{"formula": "ordered Hf0.5Zr0.5O2", "sg": "Cmmm", "case": "As at the O position (AsO), Wyckoff 4g, CN = 1 (Hf) + 2 (Zr), ⟨d⟩ = 2.10 Å", "xc": "HSE06 hybrid DFT", "d_min(As–O), q = +7 [Å]": 1.70, "arsenic displacement from the lattice site in the +7 charge state [Å]": 1.90}